Computed values

- CaHgSn (P6_3mc, hexagonal): r²SCAN volume 26.3 Å³/atom
- Nb2Co4GaSn (R-3m, rhombohedral): PBE volume 14.0 Å³/atom
- CrVS3 (R3c): r2SCAN+rVV10 volume 17.1 Å³/atom
- CsTaS3 (P6_3/mmc, hexagonal): r2SCAN+rVV10 volume 27.0 Å³/atom